First-principles data

CsRbMgCrH<sub>6</sub> (P3m1), ferromagnetic by r²SCAN+rVV10 -> largest atomic spin magnetic moment 1.579 μ_B
KRb3Li4Te4 (#107), (001)-plane biaxial strain: -0.5% by HISS (remark: doubtful) -> hole conductivity effective mass (directional harmonic mean) 0.789 m_0